HSE06-D3(BJ)//r2SCAN+rVV10 with a CCSD(T) cluster correction run on α-cristobalite SiO2(101) with a single-silanol density of 4.9 nm⁻², reaction O-SiH3* + glycol → O-SiH2(OCH2CH2OH)* + H2 (co-reactant's ligand exchange; following O-H* + SiH3(NiPr2) → O-SiH3* + HNiPr2; the grafted Si is bonded to one O of the surface), 1.63 nm² cell (remark: r2SCAN+rVV10 missed its lab check on barriers; a higher saddle may lie on the way) finished: energy barrier relative to the adsorbed reactants = 1.75 eV, E(TS) − E(separated reactants) = 0.76 eV, reverse activation energy relative to the adsorbed products = 2.30 eV
HSE06-D3(BJ)//r2SCAN+rVV10 run on otherwise clean GaP(110) surface, reaction AsHC(CH3)3* → AsH* + H* + CH2C(CH3)2(g) (β-hydride elimination; the group's β H atom goes to a surface P atom that is bonded to its site) at two bonded surface atoms (Ga-AsHC(CH3)3 and P-H), 1.25 nm² cell (remark: not checked against measurements; a lower path may exist) finished: energy barrier = 2.75 eV, reverse activation energy from the adsorbed products = 0.93 eV